Calculated properties

- Rh substitutional at the Pt site of freestanding single-layer 1T-PtS₂: HSE06 (remark: such sites, shapes and spins missed their lab check) d_min(Rh–S) in charge state -1 2.37 Å, net atomic charge of Rh from Bader analysis, charge state -1 0.61 e